At the r²SCAN+U+rVV10 level, triclinic Mn(N2H5)2(SO4)2 (manganese hydrazinium sulfate) (P-1) shows a gap slope with pressure of -15.1 meV/GPa, a calculated gap slope with log volume of 0.60 eV, a calculated least direct gap slope with log volume of 0.54 eV, a log moment slope with log volume of 0.01 and a hydrostatic bulk modulus of 39.9 GPa.

According to r²SCAN+rVV10, orthorhombic GeTe2 (germanium ditelluride) (Fdd2) has a gap slope with pressure of -47.7 meV/GPa, a calculated gap slope with log volume of 0.84 eV, a calculated least direct gap slope with log volume of 1.50 eV and a hydrostatic bulk modulus of 17.7 GPa.

According to r²SCAN+U, weberite-type Ag2AlF7Ni has a gap slope with pressure of -19.1 meV/GPa, a calculated gap slope with log volume of 1.72 eV, a calculated least direct gap slope with log volume of 1.60 eV, a log moment slope with log volume of -0.01 and a hydrostatic bulk modulus of 90.0 GPa.

At the r²SCAN level, cubic Be3Se4Zn (P-43m) shows a gap slope with pressure of -24.8 meV/GPa, a calculated gap slope with log volume of 1.88 eV, a calculated least direct gap slope with log volume of 1.88 eV and a hydrostatic bulk modulus of 75.8 GPa.

At the r²SCAN+rVV10 level, rhombohedral AgBiS8Y4 (R3m) shows a gap slope with pressure of -39.5 meV/GPa, a calculated gap slope with log volume of 2.51 eV, a calculated least direct gap slope with log volume of 0.87 eV and a hydrostatic bulk modulus of 63.7 GPa.

According to r²SCAN+rVV10, GeSiS3 (P21/c) has a gap slope with pressure of -183 meV/GPa, a calculated gap slope with log volume of 3.26 eV, a calculated least direct gap slope with log volume of 3.32 eV and a hydrostatic bulk modulus of 17.8 GPa.

According to r²SCAN, orthorhombic Be2Na2O9Si3 (Pnma) has a gap slope with pressure of 46.0 meV/GPa, a calculated gap slope with log volume of -3.33 eV, a calculated least direct gap slope with log volume of -3.33 eV and a hydrostatic bulk modulus of 72.5 GPa.

At the r²SCAN+U level, orthorhombic CaMo2O4 (Pnma) shows a gap slope with pressure of -8.3 meV/GPa, a calculated gap slope with log volume of 1.37 eV, a calculated least direct gap slope with log volume of 1.37 eV, a log moment slope with log volume of 0.35 and a hydrostatic bulk modulus of 166 GPa.

At the r²SCAN level, tetragonal BeS2Zn (I-42d) shows a gap slope with pressure of -27.4 meV/GPa, a calculated gap slope with log volume of 2.40 eV, a calculated least direct gap slope with log volume of 2.40 eV and a hydrostatic bulk modulus of 87.5 GPa.

According to r²SCAN+U, beta-chromium(III) phosphate has a gap slope with pressure of 29.9 meV/GPa, a calculated gap slope with log volume of -3.73 eV, a calculated least direct gap slope with log volume of -4.02 eV, a log moment slope with log volume of 0.13 and a hydrostatic bulk modulus of 125 GPa.

At the r²SCAN+rVV10 level, monoclinic C3H6Br2Cu2N6 (P21/m) shows a gap slope with pressure of 115 meV/GPa, a calculated gap slope with log volume of -2.26 eV, a calculated least direct gap slope with log volume of -2.26 eV and a hydrostatic bulk modulus of 19.6 GPa.

At the r²SCAN+rVV10 level, HgVO3 (P-1) shows a gap slope with pressure of -98.6 meV/GPa, a calculated gap slope with log volume of 3.91 eV, a calculated least direct gap slope with log volume of 3.12 eV and a hydrostatic bulk modulus of 39.6 GPa.

At the r²SCAN+rVV10 level, monoclinic Cu(C4H4N2)(SCN) (P21) shows a gap slope with pressure of -33.0 meV/GPa, a calculated gap slope with log volume of 0.61 eV, a calculated least direct gap slope with log volume of 0.63 eV and a hydrostatic bulk modulus of 18.6 GPa.

According to r²SCAN+rVV10, K2LaCl5 (Pnma) has a gap slope with pressure of 11.5 meV/GPa, a calculated gap slope with log volume of -0.25 eV, a calculated least direct gap slope with log volume of -0.25 eV and a hydrostatic bulk modulus of 22.1 GPa.

According to r²SCAN+U, triclinic Fe5O15Sr6 (P1) has a gap slope with pressure of 3.2 meV/GPa, a calculated gap slope with log volume of -0.31 eV, a calculated least direct gap slope with log volume of -0.11 eV, a log moment slope with log volume of 0.22 and a hydrostatic bulk modulus of 95.8 GPa.

At the r²SCAN+rVV10 level, monoclinic F3InSn (Cm) shows a gap slope with pressure of -216 meV/GPa, a calculated gap slope with log volume of 1.98 eV, a calculated least direct gap slope with log volume of 0.59 eV and a hydrostatic bulk modulus of 9.2 GPa.